crystal  symmetry  system  theory  remark  result
A-type lanthanum oxide  -  interstitial H, N↑ − N↓ equivalent to 0 μB at q = +1 and 1 μB at q = 0  r2SCAN  one charge is never the lowest (negative U); such energies were too low in their lab check  vertical photoionization energy (electron release from charge 0) 1.09 eV
ferroelectric LiTaO3  R3c  Ru on Ta's site  HSE06  -  distance from the Ru atom to its nearest neighbour, O (charge -3) 2.05 Å; displacement of the Ru atom from the lattice site (charge -3) 0.12 Å
reaction Rh(cod)(Cp)* → Rh(cod)* + (Cp)* on Rh(211)  -  cod: 1,5-cyclooctadiene  RPBE//rev-vdW-DF2  -  energy of the transition state relative to the gas-phase reactant 0.27 eV
wurtzite Ga$_{0.75}$Sc$_{0.25}$N alloyed with La at 12.5% of the cation sites  -  σ = 0, Ga$_{30}$Sc$_{12}$La$_{6}$N$_{48}$ SQS (one configuration), homogeneous P reversal, wurtzite → h-BN-like → inverted wurtzite  HSE06 on r²SCAN+rVV10 geometries  not checked against measurements  switching barrier 235.8 meV per formula unit
F-doped amorphous In-Zn-O (one F_O, In:Zn = 2:1)  -  at an O site originally bonded to Zn at 1.87 Å, In at 2.04 Å, Zn at 2.05 Å  r2SCAN  a learned potential made the glass; not checked against measurements; one site in one model  reaction energy of filling the O vacancy (negative if favourable) (from ½F2, charge 0 when empty and +1 when filled, Fermi level at the conduction band minimum) -4.56 eV; reaction energy of filling the O vacancy (negative if favourable) (from ½F2, charge +2 when empty and +1 when filled, Fermi level at the conduction band minimum) -4.93 eV
zinc blende Ge$_{0.5}$Si$_{0.5}$  -  Al substitutional on Si  HSE06  -  distance from the Al atom to its nearest neighbour, Ge (charge 0) 2.42 Å; displacement of the Al atom from the lattice site (charge 0) 0.01 Å
ordered Sc$_{0.125}$Al$_{0.875}$N  Cm  Ge substitutional on Al, ordered alloy, Wyckoff position 2a, coordinated by 4 N at an average distance of 1.91 Å, chemical potentials referenced to the elemental phases  HSE06  not checked against measurements  formation energy with Fermi level in mid gap 2.75 eV; most stable charge with Fermi level in mid gap 1 e; formation energy with Fermi level at valence band top (charge +1) 0.06 eV; formation energy with Fermi level at valence band top (charge -1) 8.91 eV; formation energy with Fermi level at valence band top (charge -3) 19.52 eV
L12 PtCu$_{3}$  -  -  LAK  not checked against measurements  Fermi surface area summed over both spins 34.8 Å⁻²; mean Fermi velocity 8.60 ×10⁵ m/s; density of states at the Fermi level 0.382 states/(eV atom)
InGaZnO$_{4}$ with an amorphous structure  -  O atom (bonded to 2 Ga and 1 Zn; 2.94 Å from the defect) at an O vacancy (charge +2; the missing O was bonded to 2 Ga and 1 Zn; nearest metals Zn at 1.9 Å, Ga at 2.1 Å, Ga at 2.7 Å, In at 3.6 Å and Ga at 3.8 Å)  LAK on r²SCAN geometries  such values missed their lab check; a learned potential made the glass; includes a lasting rearrangement of the glass  quadrupole coupling C_Q of ¹⁷O 4.51 MHz
pristine ($\bar{1}$11) facet of m-ZrO$_{2}$  -  reacted Zr(NMe2)4 (split into C6H18N3Zr (on O and Zr) and C2H6N (on Zr)), surface coverage 0.75 nm⁻²  r²SCAN on r²SCAN+rVV10 geometries  other products may be lower  shift of the vacuum level by the adsorbate (relative to the adsorbate-free surface) -0.76 eV
reaction Ta((CH3)3CN)(N(CH3)2)3* + H* → Ta((CH3)3CN)(N(CH3)2)2* + HN(CH3)2* on Si-terminated TaSi2(10-12)  -  -  rev-vdW-DF2  the saddle is only one stage's, and another may be higher; DFT didn't follow the whole path  Ta-N distance in the transition state (breaking bond) 2.16 Å; N-H distance in the transition state (forming bond) 1.69 Å; magnitude of the transition state's imaginary frequency (rigid slab) 951 cm-1; net Bader charge on the adsorbate in the transition state -0.41 e; zero-point correction to the forward barrier -0.10 eV
Ru(0001) (clean surface)  -  MoCl5 adsorbed on a full inhibitor layer of ethanol (bound by EtOH → C2H5O* + ½ H2; 5.7 per nm²), less one molecule per cell,, supercell area of 1.57 nm²  r²SCAN+rVV10  not checked against measurements; the inhibitors move aside, over an unknown barrier  molecular adsorption energy (negative if bound) -4.93 eV
Pb-doped polar orthorhombic HfO$_{2}$ (Pca2₁) with Pb on 9.38% of cation sites and charge-compensating vacancies on 4.69% of O sites  -  at zero stress, one Hf$_{29}$Pb$_{3}$O$_{61}$ SQS realization, spatially uniform switching, roles of polar and spacer layers exchanged  PBEsol  the same calculation in r2SCAN+rVV10 missed its lab check; real films switch at far lower fields  intrinsic coercive field from the path's steepest slope (forward) 8.7 MV/cm; intrinsic coercive field from the path's steepest slope (backward) 4.1 MV/cm
wurtzite zinc oxide  P6$_{3}$mc  F substitutional on O paired with a Li substitutional on Zn, lowest formation energy configuration for each q  r2SCAN  not checked against measurements  lowest principal value of the elastic dipole (positive if it expands the crystal) (charge 0) -0.5 eV; middle principal value of the elastic dipole (positive if it expands the crystal) (charge 0) -0.1 eV; highest principal value of the elastic dipole (positive if it expands the crystal) (charge 0) 0.5 eV
α-quartz SiO2  P3221  interstitial N, charge -2, spin 1/2, about C1 symmetry, nucleus: N with 2 Si at 1.73 to 1.76 Å, part of the defect and with the most spin  HSE06  this charge is never the stable one  net p spin on the atom (in its PAW sphere) 0.475 electrons
BN  F-43m  C on B's site next to a vacancy of B, in its lowest form at each charge  r2SCAN  not checked against measurements  lowest principal value of the elastic dipole (positive if it expands the crystal) (charge -2, Fermi level at the valence band top) 1.6 eV; middle principal value of the elastic dipole (positive if it expands the crystal) (charge -2, Fermi level at the valence band top) 3.2 eV; highest principal value of the elastic dipole (positive if it expands the crystal) (charge -2, Fermi level at the valence band top) 5.4 eV
reaction Ir(cod)(Cp)* + O* → Ir(Cp)* + cyclo[CH(O)CH2CH2CHCHCH2CH2CH]* on Ir(111)  -  cod: 1,5-cyclooctadiene  rev-vdW-DF2  this method puts whole depositions too far uphill  reaction energy (each species adsorbed separately) -1.86 eV
gas-phase reaction HfBr4 → HfBr3 + Br  -  -  ωB97M(2)//PBE0-D3(BJ)  not checked against measurements  reaction enthalpy at 298 K 437.1 kJ/mol
single gas-phase pair of neutral Kr and Sr atoms  -  head-on impact, CM-frame energies, lowest electronic state obtained  scalar-relativistic ωB97M-V  not checked against measurements  distance of closest approach (at 1000 eV) 0.629 Å; distance of closest approach (at 3000 eV) 0.4468 Å
a-InZnO (In:Zn = 1:3)  -  O atom (neighbours Zn at 1.95 Å (which has 4 O), Zn at 2.07 Å (4 O), Zn at 2.08 Å (4 O), In at 2.11 Å (5 O); 2.44 Å from the defect) at an O vacancy (charge 0; the missing O was bonded to 3 In and 1 Zn; nearest metals In at 2.0 Å, In at 2.0 Å, In at 2.7 Å, Zn at 2.7 Å and Zn at 2.9 Å)  LAK ΔSCF on r²SCAN geometries  not checked against measurements; a learned potential made the glass; it may ionize in a larger cell  core-level O 1s binding-energy shift (relative to its element's mean in the defect-free film) 0.49 eV
SiO$_{2}$ on the basal planes of 4H-SiC  -  interstitial H (charge 0; spin moment 1 μB; 0.3 Å into the amorphous SiO2 from the interface at the C face (000-1) of 4H-SiC; nearest its centre are H at 0.0 Å, C at 1.1 Å and O at 2.2 Å) in a stack  PBEsol on HSE06 geometries  atoms' shifts narrowly missed their lab check; one small model of the interface  initial-state C 1s binding-energy shift caused by the defect (one atom 1.1 Å from the defect's centre) -0.50 eV; initial-state O 1s binding-energy shift caused by the defect (one atom 2.2 Å from the defect's centre) 0.06 eV; initial-state O 1s binding-energy shift caused by the defect (one atom 2.3 Å from the defect's centre) 0.07 eV; initial-state Si 2p binding-energy shift caused by the defect (one atom 2.4 Å from the defect's centre, the 3rd highest in value of 3 sorts there) -0.28 eV; initial-state Si 2p binding-energy shift caused by the defect (mean over 2 atoms 2.4 Å from the defect's centre, the 2nd highest in value of 3 sorts there) -0.18 eV; initial-state Si 2p binding-energy shift caused by the defect (one atom 2.4 Å from the defect's centre, the highest in value of 3 sorts there) 0.08 eV
amorphous Al$_{2}$O$_{3}$ bearing 7.2 fluorine atoms per square nanometer  -  F atom (in F3Si; bonded to Si, and to Al of the surface) of reacted SiF4 (split into F3Si (on Al, F and O) and F (on Al)), surface coverage 0.90 nm⁻²  HSE06 ΔSCF on r²SCAN+rVV10 geometries  its lab check passed, but had no case like this; one small patch, and a learned potential made the glass; the surface is metastable, as it has a lower form; other products may be lower  core-level F 1s binding energy (from the vacuum level of the adsorbate-free surface, calibrated to one measured line) 693.48 eV
peroxy linkage formed by self-trapped holes (charge state +2) in an amorphous oxide of In and Ga in the atomic ratio 2:1  -  on atoms up to a few Å from a valence-band-edge O atom initially bound to In (2.06 Å), In (2.10 Å) and In (2.28 Å)  HSE06  a learned potential made the glass; not checked against measurements, and a related check on crystals missed; one site in one model  transition level below conduction band (+2/0) 1.32 eV; transition level above valence band (+2/0) 1.07 eV
Si  Fd-3m  interstitial Ag at the extrinsic stacking fault on (111), charge +1  r²SCAN (VASP)  -  Bader charge of Ag (on the lowest site in or beside the fault) 0.1 e; shortest Ag-Si distance (on the lowest site in or beside the fault) 2.606 Å; Bader charge of Ag (far from the fault) 0.0 e; shortest Ag-Si distance (far from the fault) 2.494 Å
HCO⁻ + Cl dissociation channel of electron attachment to an isolated HCOCl molecule  -  -  B2GP-PLYP-D3(BJ)//ωB97X-D3(BJ)  not checked against measurements  thermochemical threshold energy at 0 K 3.22 eV
P_N substitutional defect at the 180° DW on (10$\bar{1}$0) in wz-AlN  -  IDB* zigzag inversion boundary, net charge 0 on the defect, defect density on the wall 1 per 93 Å²  PBEsol on r²SCAN+rVV10 geometries  not checked against measurements  binding energy to the wall (positive if they attract) 0.027 eV; size of its energy difference between the two domains 0.000 eV
wurtzite GaN alloyed with Er at 25% of the cation sites  -  cell and ions relaxed to zero stress, one Ga$_{36}$Er$_{12}$N$_{48}$ SQS cell, single ferroelectric domain  HSE06  not checked against measurements  piezoelectric constant e33 1.53 C/m²; piezoelectric constant e31 -0.57 C/m²; piezoelectric constant e15 -0.30 C/m²; piezoelectric constant e31,f of a clamped film -1.26 C/m²
Ti$_{3}$AuH$_{3}$  Pm$\bar{3}$n  structure optimized with r2SCAN  r²SCAN + Boltzmann transport with a constant mean free path  not checked against measurements  transverse orbital magnetoresistance Δρ/ρ (averaged over three axes, with field times mean free path at 100 T nm) 1.5 %; transverse orbital magnetoresistance Δρ/ρ (averaged over three axes, with field times mean free path at 1000 T nm) 39 %; longitudinal orbital magnetoresistance Δρ/ρ (averaged over three axes, with field times mean free path at 100 T nm) 0.29 %; longitudinal orbital magnetoresistance Δρ/ρ (averaged over three axes, with field times mean free path at 1000 T nm) 3.1 %
alpha-gallium nitride  -  K substitutional on Ga, charge state -2  r²SCAN + T-matrix  not checked against measurements; the defect's scattering is probably a little low; a weak resonance can come from the cell's size  resonant phonon-scattering frequency 2.7 THz
gaseous SnF4(AsH3)  -  name: (arsine)tetrafluorotin  ωB97X-D3(BJ)  -  zero-point energy 0.903 eV
the reaction AlCl2F* → AlCl2* + F* on Al-terminated Al3Ta(110)  -  -  harmonic transition-state theory on RPBE//rev-vdW-DF2  -  log10 of the forward rate constant in s⁻¹ (200 °C) 6.2; log10 of the forward rate constant in s⁻¹ (300 °C) 7.4; log10 of the forward rate constant in s⁻¹ (400 °C) 8.3; log10 of the backward rate constant in s⁻¹ (300 °C, per site at unit coverages) 12.5; log10 of the reaction probability per collision from the gas (300 °C) 0.0
single gas-phase pair of neutral Ge and Ir atoms  -  lowest electronic state found, relative to the separated-atom limit  scalar-relativistic r²SCAN  not checked against measurements; lacks spin-orbit coupling, which matters here  interaction energy (1 Å apart) 186.4 eV; interaction energy (1.1 Å apart) 116.1 eV; interaction energy (1.2 Å apart) 71.21 eV; interaction energy (1.3 Å apart) 42.98 eV; interaction energy (1.4 Å apart) 25.02 eV; interaction energy (1.5 Å apart) 13.54 eV